Simulation summary

At the SCAN level, Mg2ZrPbO6 (R3) (+2% biaxial strain in the (0001) plane) shows a me* of 0.56 mₑ. At the r²SCAN level, Ga2B5N6P (R3m, rhombohedral) (-1% (0001) biaxial strain) shows a unit-cell parameter a of 2.822 angstrom, a lattice constant c of 49.52 angstrom, a ρ of 4.499 g/cm³, an avg. NN distance rNN of 1.629 angstrom, a d_min(B–first shell) of 1.506 angstrom and a maximum distance from B to its first-shell neighbors of 1.712 angstrom. According to GGA-PBEsol, monoclinic NbAlO4 (C2/m, monoclinic) (ε_[010] = +0.8%, uniaxial) (remark: doubtful) has a direction-averaged hole mass mh (harmonic mean) of 2.872 mₑ. At the PET-OMat-S (machine-learned potential) level, Ni2PtCo2Fe3 (Fmmm, orthorhombic) shows a volume of 12 Å3/atom.